compound	space group	system	functional	remark	result
WVSi2C4	P3m1	1:1 superlattice	GGA-PBE	-	DOS near E_F (about ±0.4 eV) 0.471 states/eV per atom
W2Ti2CN	Imm2	-	r²SCAN	-	DOS near E_F (about ±0.4 eV) 0.651 states/eV per atom
Mg2CdAs2	P-4m2	-	PW91	-	DOS near E_F (about ±0.4 eV) 0.163 states/eV per atom
Si2CGe	Pmn2_1	-	GGA-PBE	-	DOS near E_F (about ±0.4 eV) 0.045 states/eV per atom
C15 Co2Hf	-	-	GGA-PBEsol	-	DOS near E_F (about ±0.4 eV) 1.287 states/eV per atom; electron spin polarization in an energy window around E_F -34.41 %; largest single-site spin moment (m_max) 0.684 μB
NiPdGeSi	Pm	2 + 2 superlattice	GGA-PBE	-	DOS near E_F (about ±0.4 eV) 0.312 states/eV per atom
TiVMo	Imma	-	GGA-PBE	-	DOS near E_F (about ±0.4 eV) 0.991 states/eV per atom
Sn4CuAgNi2	P2/m	-	r2SCAN+rVV10	-	DOS near E_F (about ±0.4 eV) 0.393 states/eV per atom
SnZrSe2S2	Cmmm	3:3 superlattice	GGA-PBEsol	-	DOS near E_F (about ±0.4 eV) 0.218 states/eV per atom
PtPdZr2Si4	Pm	1:1 superlattice	GGA-PBEsol	-	DOS near E_F (about ±0.4 eV) 0.325 states/eV per atom
ordered Ta0.5Nb0.5PbS2	P-3m1	2:2 superlattice	GGA-PBEsol	-	DOS near E_F (about ±0.4 eV) 0.330 states/eV per atom
ordered Hf0.5Zr0.5N	P-6m2	-	GGA-PBE	-	DOS near E_F (about ±0.4 eV) 0.253 states/eV per atom
YTaSiGe	Pmc21	1 + 1 superlattice	LDA	-	DOS near E_F (about ±0.4 eV) 0.356 states/eV per atom
PdPt3Ge4	Pm	-	GGA-PBEsol	-	DOS near E_F (about ±0.4 eV) 0.273 states/eV per atom
Sn6SiGe	P-4m2	1 + 1 superlattice	GGA-PBEsol	-	DOS near E_F (about ±0.4 eV) 0.101 states/eV per atom; modulus of rigidity (Hill average) 25.73 GPa; VRH Young's modulus 65.51 GPa; elastic stiffness c11 85.41 GPa; elastic stiffness c12 23.13 GPa; elastic stiffness c13 35.64 GPa
PbSiCSn	Pmn21	-	SCAN	-	DOS near E_F (about ±0.4 eV) 0.333 states/eV per atom
RhYAs	I4_1md	-	r²SCAN	-	DOS near E_F (about ±0.4 eV) 0.461 states/eV per atom
ordered Hf0.5Zr0.5TaSe4	P2/m	-	r²SCAN	-	DOS near E_F (about ±0.4 eV) 0.383 states/eV per atom
InScY	P3m1	4:4 superlattice	GGA-PBE	doubtful	DOS near E_F (about ±0.4 eV) 1.115 states/eV per atom
Mo2VTaTi2	Pmma	2:2 superlattice	GGA-PBEsol	-	DOS near E_F (about ±0.4 eV) 0.883 states/eV per atom
Nb6GaSb	P-4m2	2 + 2 superlattice	GGA-PBE	doubtful	DOS near E_F (about ±0.4 eV) 0.999 states/eV per atom
AlCNi3	Pm-3m	-	LDA	-	DOS near E_F (about ±0.4 eV) 0.455 states/eV per atom
SnPdCuAg	Pmn2_1	-	GGA-PBE	-	DOS near E_F (about ±0.4 eV) 0.354 states/eV per atom
WNbSSe3	Pmm2	-	LDA	-	DOS near E_F (about ±0.4 eV) 0.430 states/eV per atom
PtNiCo2Si4	Pmm2	2:2 superlattice	GGA-PBEsol	-	DOS near E_F (about ±0.4 eV) 0.425 states/eV per atom; electron spin polarization in an energy window around E_F -20.76 %; largest single-site spin moment (m_max) 0.303 μB
MgIrY	Imma	-	GGA-PBEsol	-	DOS near E_F (about ±0.4 eV) 0.584 states/eV per atom
ordered PdSi0.5Ge0.5	Pmc2_1	3:3 superlattice	LAK	-	DOS near E_F (about ±0.4 eV) 0.236 states/eV per atom
ordered Mo0.5W0.5B2	P-6m2	2:2 superlattice	PW91	-	DOS near E_F (about ±0.4 eV) 0.267 states/eV per atom
rhombohedral nickel subsulphide	-	-	GGA-PBEsol	-	DOS near E_F (about ±0.4 eV) 0.454 states/eV per atom
Ni2Pt2Fe3Mn	Amm2	-	GGA-PBEsol	-	DOS near E_F (about ±0.4 eV) 1.040 states/eV per atom; electron spin polarization in an energy window around E_F -30.59 %; largest single-site spin moment (m_max) 3.195 μB
hcp Mg	P63/mmc	-	LAK	-	DOS near E_F (about ±0.4 eV) 0.346 states/eV per atom
HfWN2	P-6m2	-	GGA-PBEsol	-	DOS near E_F (about ±0.4 eV) 0.195 states/eV per atom